Computed values

1. zincblende Si0.5Ge0.5, v_Si, atomically ordered alloy, nearly C_2v-symmetric defect with q = -3 and S = 1/2: PBEsol on HSE06 geometries total germanium spin population 0.54 electrons, total silicon spin population 0.46 electrons
2. alpha-quartz SiO2, O_i–Ge_Si pair, charge state +2, total spin 1, approximate point group C1: hybrid DFT (HSE06) total germanium spin population 0.00 electrons, total oxygen spin population 1.98 electrons, total silicon spin population 0.02 electrons
3. Si, H_i–Ge_Si pair, defect charge 0, electron spin 1/2, point symmetry close to C_3v: DD-PBE0 on HSE06 geometries (remark: this charge is never the stable one; probably depends on the cell's size) total germanium spin population 0.14 electrons, total hydrogen spin population 0.06 electrons, total silicon spin population 0.81 electrons
4. rutile GeO2, v_Ge, net charge 0, S = 1 spin state, roughly Cs-symmetric: DD-PBE0 on HSE06 geometries (remark: a lower, rearranged state exists; the state is in doubt; the ground state is unsure) total germanium spin population 0.02 electrons, total oxygen spin population 1.98 electrons